Calculated properties

| Compound | Symmetry | System | Theory | Remark | Result |
|---|---|---|---|---|---|
| ScNb2O6 | P21/c | - | DFT (r2SCAN) | - | density 5.05 g/cm³; energy above competing phases 41 meV/atom; cohesive energy 6.90 eV/atom |
| BaAgInSn2 | I4mm | - | DFT (r2SCAN) | - | energy of formation -0.46 eV per atom |
| ScNb3O9 | P21/m | (010) surface | DFT (r2SCAN) | - | surface energy 1.03 J/m² |
| Ga2Ti2O7 | P21/c | - | r²SCANh | - | electronic permittivity 3.75; lowest optical vibration at Γ 42 cm⁻¹; highest vibration at Γ, with the longitudinal shift 1037 cm⁻¹ |
| CaMn2SnO6 | P21 | - | r²SCAN+U | - | energy of formation -2.22 eV per atom |
| SnTa2Se4 | Imm2 | (010) surface plane | DFT (r2SCAN) | - | surface energy 0.09 J/m² |
| Cu2InBSe4 | I-4 | - | r²SCAN's bands fitted to HSE06's (with spin-orbit coupling) | - | band gap of the bands used, in HSE06 with spin-orbit coupling 1.63 eV |
| Ta4Al5 | I4/mmm | - | DFT (r2SCAN) | - | energy of formation -0.28 eV per atom |
| BaSrFe4O8 | P-31m | - | Boltzmann equation in r²SCAN+U | without scattering by spins | ratio of the lattice thermal conductivity in r2SCAN+U at 300 K in the best direction to that in the worst 1.17; lattice thermal conductivity in r2SCAN+U at 300 K in the worst direction 1.43 W/(m K); mean lattice thermal conductivity at 300 K by the Boltzmann equation in r2SCAN+U 1.60 W/(m K) |
| GdZnGa | P63/mmc | (10-13) surface plane | DFT (r2SCAN) | - | surface energy 1.24 J/m² |
| Ba2Te | R-3m | - | DFT (r2SCAN) | - | density 4.02 g/cm³; cohesive energy 3.42 eV/atom; states at Fermi level 0.92 per eV per atom |
| Ag2MgGeTe4 | I-4 | wavelength: 780, thickness: 2000, diameter: 20, bias: 3, gap: HSE06, bands: hse06 | a photodiode's simulation (drift-diffusion, with HSE06's gap and carriers and r²SCAN+rVV10's spectrum) | - | photodiode bandwidth 7.81 GHz; quantum efficiency at 780 nm 100 %; bandwidth-efficiency product 7.81 GHz; saturation current density 414.8 A/cm² |